BaSrAu₂S₂Cl₂ [P4mm] by PET-MAD-S 1.6 (machine-learned potential) -> minimum optical phonon frequency ω_min at the Γ point (imaginary modes negative) -75.64 cm^-1
Na2AgAuSe2 [P-6m2] by HSE06 -> minimum optical phonon frequency ω_min at the Γ point (imaginary modes negative) 31.91 cm^-1
B₆Sb [R3̄m], at the lattice parameters of B₆As by PBEsol -> minimum optical phonon frequency ω_min at the Γ point (imaginary modes negative) 145.1 cm^-1, mean high-frequency relative permittivity 8.229, mean long-wavelength refractive index 2.869, Δn (ne − no) 0.135
Ti₅Ga [Cmmm] by HISS -> minimum optical phonon frequency ω_min at the Γ point (imaginary modes negative) 165.1 cm^-1
La₂CI₂ [P3̄m1] by BEEF-vdW -> minimum optical phonon frequency ω_min at the Γ point (imaginary modes negative) -119.6 cm^-1
Ni₈As₂P [C2/m] by MACE-MPA-0 (machine-learned potential) -> minimum optical phonon frequency ω_min at the Γ point (imaginary modes negative) 27.72 cm^-1
Pd2AuIn [P4/mmm] by HSE06 -> minimum optical phonon frequency ω_min at the Γ point (imaginary modes negative) 97.46 cm^-1
Sc₃In₂Ga₂N₇ [R3m] by MACE-MPA-0 (machine-learned potential) -> minimum optical phonon frequency ω_min at the Γ point (imaginary modes negative) 52.14 cm^-1
BaSrSbI [R3m] by rev-vdW-DF2 -> minimum optical phonon frequency ω_min at the Γ point (imaginary modes negative) 54.17 cm^-1
In4BP4Sb [Imm2] by PBEsol -> minimum optical phonon frequency ω_min at the Γ point (imaginary modes negative) -136.4 cm^-1
C₂H₆N₁₀S₂ [P1̄], pressure: 4.5 GPa by PET-OMat-S+D3(BJ) (machine-learned potential) -> minimum optical phonon frequency ω_min at the Γ point (imaginary modes negative) 110.5 cm^-1
ScIrPdB₂ [I4̄m2] by MACE-MPA-0 (machine-learned potential) -> minimum optical phonon frequency ω_min at the Γ point (imaginary modes negative) 116.1 cm^-1